Simulation summary

Within GGA-PBEsol, a ZB indium phosphide(110) slab (10.4 Å film) is found to have an electron affinity (EA) of 4.21 eV. When the (110) surface of InP (F-43m) is measured, the electron affinity is 4.38 eV (single crystal, (110) face, photoelectric threshold minus gap).
Within HSE, iron incorporated on the molybdenum sublattice (Fe_Mo) in hexagonal ordered W0.5Mo0.5S2 (space group P-6m2) (1 in 4) (remark: doubtful) is found to have a total spin moment ms of the cell of 2 μ_B.
Within PET-OMat-S (machine-learned potential), a neutral nitrogen-site vacancy (V_N) (next to 1 Al and 3 In) in trigonal Al2GaIn3N6 (space group P3m1) (36-atom cell, from the pure elements) is found to have a defect formation energy of 1.23 eV.
The neutral indium self-interstitial (In_i) in trigonal Ga2InScSe6 (space group P-3m1) (40-atom cell, from the pure elements) was studied in GGA-PBE, where its defect formation energy equals -1.19 eV.
Vanadium incorporated on the rhodium sublattice in orthorhombic IrRhO4 (space group Cmmm) (1 in 4) was studied in GGA-PBE (remark: doubtful: it includes the strain energy of another functional's geometry), where its substitution energy E_sub equals -4.60 eV.
Within GGA-PBEsol, a neutral Os interstitial in CsOs2O6 (space group I41/amd) (36-atom cell) (remark: doubtful: the average over energy may be far from the value at the Fermi level itself, and can even change the other way) is found to have a DOS within ~0.4 eV of EF of 0.508 states/eV per atom.
The (11-20) surface of HgZnSSe (space group R3m) (16.3 Å film) was studied in MACE-MPA-0 (machine-learned potential), where its surface formation energy equals 0.22 J/m².
Within GGA-PBEsol, Sb substituting for Te in Hg4Te3Se (space group P-43m) (8.33% Sb) is found to have a calculated E_gap (HOMO-LUMO) of 0.000 eV.
Within PBE+D3, Br substituting for S (4-fold site) in covellite CuS (space group P63/mmc) (5.56% Br) is found to have a DOS within ~0.4 eV of EF of 0.400 states/eV per atom.
Within GGA-PBE, an orthorhombic ZnNi2Fe(110) slab (space group Pmmm) (8.1 Å film) (remark: doubtful: it includes the strain energy of another functional's geometry) is found to have a surface formation energy of 2.02 J/m².
Within PET-OMat-S (machine-learned potential), rhombohedral NiMnS2 (space group R-3m) is found to have a volume per atom of 14.5 Å^3/atom.
Antimony incorporated on the silicon sublattice (Sb_Si) (site 2 of 2) in 4H-silicon carbide (1 in 16) was studied in GGA-PBEsol, where its a-axis length equals 3.117 Å, its c lattice constant equals 10.17 Å, its average nearest-neighbor distance at the 4-coordinate dopant site equals 2.060 Å and its ΔV_atom/V_atom equals 2.807 %.